Computed values

Within MACE-MPA-0 (machine-learned potential), tetragonal IrNiP (P4/nmm, No. 129) (remark: without LO-TO splitting) is found to have a highest optical phonon frequency at Γ of 424 1/cm.